DFT results

Crystal  Symmetry  Method  Result
K₂BiTaO₆ (potassium bismuth tantalum oxide)  Cmmm  r2SCAN  density 6.93 g/cm³; decomposition energy ΔE_d (compound minus competing phases) 46 meV atom⁻¹; cohesive energy 4.96 eV per atom
As₃O₃Br₃  P3̄1m  HSE06  theoretical E_gap 3.7 eV